We ran HSE06 on the (100) surface of MgCu5 (C2/m) (15.5 Å film) and found that its DOS within ~0.2 eV of EF is 0.234 states/eV per atom. When the (110) surface plane of tetragonal Ag5La4Sr (P4/mmm) (thickness t = 8.0 Å) is calculated with AM05, the DOS within ~0.2 eV of EF is 1.148 states/eV per atom. We ran HSE12s on the (10-11) surface plane of trigonal Hf3N4Sc2 (P-3m1) (thickness t = 8.1 Å) and found that its DOS within ~0.2 eV of EF is 0.351 states/eV per atom. We ran r2SCAN on a (11-20) film of Ge4C (about 7 Å thick ({110} on the underlying cubic axes), with Sn for the outermost Ge) (remark: doubtful) and found that its DOS within ~0.2 eV of EF is 0.293 states/eV per atom. When the (010) surface of Ga5Ge (Cmmm) (11.9 Å film) is calculated with HSE06 (remark: doubtful), the DOS within ~0.2 eV of EF is 0.359 states/eV per atom. We ran r2SCAN+rVV10 on the (11-20) surface plane of rhombohedral Ba2NiRh (R3m) (thickness t = 8.5 Å) and found that its DOS within ~0.2 eV of EF is 0.786 states/eV per atom, its spin polarization near EF is -13.62 % and its highest spin magnetic moment among all atomic sites is 0.722 μ_B. When the (010) surface plane of monoclinic Hf2Si4Ta3 (P21/c) (thickness t = 10.2 Å) is calculated with HISS (remark: doubtful: the average over energy may be far from the value at the Fermi level itself, and can even change the other way), the DOS within ~0.2 eV of EF is 0.293 states/eV per atom. When the (110) surface plane of orthorhombic ordered Hf1.5Zr0.5Co (Pmc21) (thickness t = 7.6 Å) is calculated with HSE06, the DOS within ~0.2 eV of EF is 0.555 states/eV per atom. We ran HSEsol on the (110) surface of Sc4Ni5Zn (P4/mmm) (8.8 Å film) (remark: doubtful) and found that its DOS within ~0.2 eV of EF is 0.393 states/eV per atom. We ran PBEsol on a (100) thin film of Co2PtRh (approx. thickness 7 Å, Ru instead of the outermost Co) and found that its DOS within ~0.2 eV of EF is 1.489 states/eV per atom, its spin polarization near EF is -10.63 % and its highest spin magnetic moment among all atomic sites is 1.718 μ_B. When the (110) surface plane of tetragonal Mo5W4 (I4/mmm) (thickness t = 13.3 Å) is calculated with r2SCAN, the DOS within ~0.2 eV of EF is 0.618 states/eV per atom. We ran PBEsol on the (100) surface plane of tetragonal CaCoSi (P4/nmm) (thickness t = 5.8 Å) and found that its DOS within ~0.2 eV of EF is 0.641 states/eV per atom. When the (110) surface plane of tetragonal Ni4Sc5Zn (P4/mmm) (thickness t = 8.9 Å) is calculated with LDA, the DOS within ~0.2 eV of EF is 0.790 states/eV per atom. When tetragonal Ni4Rh (I4/mmm) is calculated with r2SCAN, the DOS within ~0.2 eV of EF is 1.142 states/eV per atom, the spin polarization near EF is -69.95 % and the highest spin magnetic moment among all atomic sites is 0.879 μ_B. When the (110) surface of TiTaWAl (P4mm) (9.2 Å film) is calculated with PBEsol, the DOS within ~0.2 eV of EF is 0.794 states/eV per atom. When rhombohedral As2PtRb4 (R-3m) is calculated with r2SCAN, the DOS within ~0.2 eV of EF is 0.978 states/eV per atom. When the (110) surface of Ti4MoNi (P4/mmm) (8.7 Å film) is calculated with WC, the DOS within ~0.2 eV of EF is 1.364 states/eV per atom. We ran optB86b-vdW on the (0001) surface plane of trigonal IrMg6Pd2 (P-3m1) (thickness t = 8.5 Å) (remark: doubtful) and found that its DOS within ~0.2 eV of EF is 0.413 states/eV per atom. We ran BEEF-vdW on the (0001) surface plane of rhombohedral Ti3W4 (R-3m) (thickness t = 6.3 Å) and found that its DOS within ~0.2 eV of EF is 1.439 states/eV per atom. When the (110) surface of Y2PtAg (P4/mmm) (9.9 Å film) is calculated with r2SCAN (remark: doubtful), the DOS within ~0.2 eV of EF is 0.724 states/eV per atom. When the (100) surface plane of tetragonal Ga2NiRhSr (I-4m2) (thickness t = 4.1 Å) is calculated with PBEsol, the DOS within ~0.2 eV of EF is 0.700 states/eV per atom. When the (100) surface plane of orthorhombic Co3Si (Pmmn) (thickness t = 5.9 Å) is calculated with r2SCAN+rVV10, the DOS within ~0.2 eV of EF is 0.761 states/eV per atom, the spin polarization near EF is -52.70 % and the highest spin magnetic moment among all atomic sites is 1.692 μ_B. When the (100) surface of CaTi2Ga4 (I4/mmm) (10.2 Å film) is calculated with PBEsol, the DOS within ~0.2 eV of EF is 0.734 states/eV per atom. We ran mBEEF on the (11-20) surface plane of rhombohedral GaNTi6 (R-3) (thickness t = 11.5 Å) and found that its DOS within ~0.2 eV of EF is 1.109 states/eV per atom.